Computed values

Calculations on a Ga atom (with a share of the trapped electrons; neighbours O at 1.81 and 1.94 Å; H at 1.82 Å; nearest metal In at 2.61 Å; 1.72 Å from the defect) at an O vacancy holding one H (charge -1; as H on metal; the missing O was bonded to 2 Ga and 1 Zn; nearest metals Ga at 1.7 Å, Ga at 1.8 Å, Zn at 3.1 Å, Zn at 3.3 Å and In at 3.4 Å) in amorphous InGaZnO4 of low density (5.24 g/cm³) with LAK on r²SCAN geometries (remark: such values missed their lab check; a learned potential made the glass; metals trap two of the electrons, and in HSE06 such forms are almost never as stable as charge +1) yield a C_Q (e²qQ/h) of ⁷¹Ga of -34.2 MHz and an EFG tensor asymmetry of 0.80.